Computed values

Calculations on a freestanding Hf0.5Zr0.5O2 membrane with (001) faces and 4 cation layers, derived from the tetragonal P42/nmc polymorph (alternating Hf/Zr planes, 2 F substituting for each of 2 O per 26 Å² per side, indexed to a 3.6 × 3.6 × 5.2 Å cell) with LDA on r2SCAN+rVV10 geometries (remark: not checked against measurements; the film left that phase as it relaxed, and what it became depends on the search) yield an excess energy normalised to surface area, averaged over both sides, taking the crystal and free HF and H2O at 0 K as zero of -1.412 J m⁻², a formation energy relative to bulk monoclinic P21/c and gas-phase HF and H2O at 0 K of -480.3 meV per cation, a reaction energy ΔE_r of the pristine film with HF, releasing H2O, per O replaced by 2 F (negative if favourable) of -2.478 eV and a magnitude of the vacuum potential step across the slab of 0.00 eV.

Calculations on a freestanding HfO2 membrane with (011) faces and 8 cation layers, derived from the polar oIII polymorph (Pca2_1) (P ∥ c, 2 H2O(ads) per face, 37 Å² cell) with r2SCAN on r2SCAN+rVV10 geometries (remark: not checked against measurements; includes the effect of the field from its faces' net charge) yield a surface excess energy per unit area relative to the parent crystal and gaseous H2O at 0 K, averaged over both sides of 0.406 J m⁻² and an E − E_ref (ref.: bulk monoclinic P21/c with isolated H2O at 0 K) of 179.3 meV per cation.

With r2SCAN+rVV10, we obtain for a freestanding ZrO2 membrane with (101) faces and 8 cation layers, derived from the polar oIII polymorph (Pca2_1) (polar along c, unpassivated, lateral cell optimized, areas and face polarities as cut) (remark: not checked against measurements; the film left that phase as it relaxed, and what it became depends on the search) a slab energy in excess of the bulk crystal divided by the total area of both surfaces of 2.028 J m⁻², an energy above the bulk monoclinic (P21/c) polymorph of 621.6 meV per cation and a vacuum-level shift on going from the negatively to the positively polarised face of -1.05 eV.